Computed values

Q: What does r2SCAN give for Cr1 Os2 S8 W5 (No. 1)?
A: The mean Cr–neighbor distance (5 nearest neighbors) is 2.380 angstrom.